Crystal	Symmetry	Functional	λ at the reflectance dip [nm]	Reflectivity at the dip wavelength [%]
Ca3Pd4	R-3	r²SCAN	460	37
Pt15Mg4Y	P4/mmm, no. 123	r²SCAN	630	58
FeVTi2	P4/mmm, no. 123	r²SCAN	390	50
Zr7N8	P-1, no. 2	r²SCAN	480	14